Computed values

1. Co4P4Se3S (space group R3): DFT-LDA (remark: doubtful: it includes the strain energy of another functional's geometry) mixing energy relative to CoPS and CoPSe in the P213 structure 12.45 meV atom⁻¹